Computed values

At the HSE06 hybrid DFT level, the (100) facet of Co3FeSc4 in I4/mmm (thickness t = 4.3 Å) shows a work function of 3.41 eV.

According to GGA-PBEsol, the (11-20) facet of IrRhSi2Zn4 in P-6m2 (thickness t = 6.0 Å) (remark: doubtful: the cell's symmetry or starting geometry may have kept it from a lower structure) has a work function of 4.84 eV.

According to DFT-LDA, As_Se in a sheet of GeSSe (8.33% As-doped) (remark: doubtful) has a work function of 4.46 eV.

According to DFT-LDA, the (11-20) surface of CuGePSe in R3m (5.8 Å film) has a work function of 5.37 eV.

At the HSE06 hybrid DFT level, the (101) surface of Hf2Ni2Ga in P4/mbm (11.8 Å film) shows a work function of 3.52 eV.

According to r2SCAN meta-GGA, the (100) facet of AuRuTa in I4mm (thickness t = 13.2 Å) has a work function of 4.03 eV.

At the r2SCAN+rVV10 level, the (11-20) facet of GeMoO2 in R-3m (thickness t = 5.6 Å) shows a work function of 4.31 eV.

At the HISS level, the (11-20) facet of MoRu7 in P-6m2 (thickness t = 5.4 Å) shows a work function of 4.54 eV.

According to r2SCAN+SOC, the (0001) facet of Ir2MgSn2 in P-3m1 (thickness t = 10.8 Å) has a work function of 4.70 eV.

At the GGA-PBEsol level, the (10-10) surface of Sc4PtNi2Au in R-3m (5.3 Å film) shows a work function of 3.42 eV.

At the r2SCAN+D3(BJ)-ATM level, the (11-20) facet of InMgN2Ti4 in P-6m2 (thickness t = 4.6 Å) shows a work function of 3.58 eV.

At the EV93 level, the (001) surface of PdNi2B in Cmcm (13.3 Å film) shows a work function of 3.61 eV.

According to rev-vdW-DF2, the (100) facet of AuPSr in I41md (thickness t = 6.4 Å) (remark: doubtful) has a work function of 3.62 eV.

At the HSE12s level, the (001) facet of nickel diantimonide (NiSb2) in Pa-3 (thickness t = 9.3 Å) shows a work function of 4.33 eV.

According to HSE06 hybrid DFT, the (10-10) facet of HfSc2Zn6 in P6/mmm (thickness t = 19.3 Å) has a work function of 4.12 eV.

According to rVV10, a sheet of Zr3NbS8 in R-3m (2 layers) has a work function of 5.57 eV.

According to GGA-PBEsol, the (10-10) facet of MoSiTa in P-62m (thickness t = 11.9 Å) has a work function of 4.54 eV.

At the v2-sregTM level, the (100) surface of Zr3Ga7 in C2/m (15.0 Å film) shows a work function of 4.02 eV.

At the GGA-PBEsol level, a slab cut parallel to the (110) plane of lanthanum antimonide (LaSb) (with a thickness of about 15 Å) (remark: doubtful) shows a work function of 3.55 eV.

At the HSE06 hybrid DFT level, the (110) facet of AgBi2F8 in C2/m (thickness t = 7.0 Å) shows a work function of 6.96 eV.

At the DFT-LDA level, the (110) facet of half-Heusler AsCdNa (thickness t = 18.4 Å) shows a work function of 3.83 eV.

According to GGA-PBEsol, a slab cut parallel to the (10-11) plane of BiF6Fr2 (thickness ≈ 8 Å, indices referred to the ordered cell, Cl substituted for the outermost F) (remark: doubtful) has a work function of 6.36 eV.

According to GGA-PBEsol, the (010) surface of HfPTe in Immm (11.1 Å film) has a work function of 4.67 eV.

According to r2SCAN meta-GGA, the (100) facet of Al7Ca3Mg2 in C2/m (thickness t = 9.2 Å) has a work function of 3.43 eV.